First-principles data

Calculations on cubic CoTa (space group Pm-3m, no. 221) with SOGGA (remark: not the ground state) yield a N(E) within ~0.2 eV of E_F of 1.145 states/eV per atom, a ⟨v_F⟩ of 2.546 10⁵ m/s, a spin polarization around the Fermi energy of -4.99 %, a largest atomic spin magnetic moment of 1.337 μ_B, a magnetocrystalline anisotropy K per atom (K > 0 for an easy axis) of 0.000 meV/atom and a K_MCA (> 0 for an easy axis) of 0.000 MJ/m³.